Simulation summary

When an O atom (bonded to 2 Ga and 1 Zn; 3.96 Å from the defect) at an O vacancy holding one H (charge -1; as H on metal; the missing O was bonded to 2 In and 1 Ga; nearest metals Ga at 1.5 Å, In at 1.8 Å, In at 2.3 Å, Zn at 3.1 Å and Zn at 3.2 Å) in amorphous InGaZnO4 (cooled at 3 K/ps) is calculated with r2SCAN (remark: such values missed their lab check; a learned potential made the glass; it may ionize in a larger cell; metals trap two of the electrons, and in HSE06 such forms are almost never as stable as charge +1), the ¹⁷O quadrupolar coupling constant C_Q is 6.01 MHz and the η (EFG) is 0.38.